Crystal & Case & Theory & Remark & Result \\
\hline
Si-site As at the commensurate MoSi₂(110)/TaN(0001) heterointerface, with tetragonal MoSi₂ and Ta-terminated TaN of WC type & most favorable segregation site, 1 solute per 0.71 nm², supercell with 4:9 surface cells, rotation angle 0.1°, in-plane strains in TaN of 2.8% and 2.5% & r²SCAN & an idealized interface, with no sites tried inside the TaN & nearest Mo neighbor distance of the As solute 2.49 angstrom; nearest Ta neighbor distance of the As solute 2.52 angstrom; nearest Si neighbor distance of the As solute 2.55 angstrom; QTAIM charge of the As solute -0.76 e; Voronoi cell volume of the As solute 13.9 Å^3 \\
As substituting for Si at the coincidence interface of tetragonal MoSi2(110) with β-Si3N4(0001) & most stable site, one solute atom per 0.53 nm², matched at 3:1 surface cells, rotated by 29.9°, Si3N4 strained by 3.1% and 2.8% & r²SCAN & an idealized interface, with no sites tried inside the Si3N4 & nearest Mo neighbor distance of the As solute 2.57 angstrom; nearest Si neighbor distance of the As solute 2.63 angstrom; nearest N neighbor distance of the As solute 3.15 angstrom; QTAIM charge of the As solute -0.48 e; Voronoi cell volume of the As solute 16.5 Å^3 \\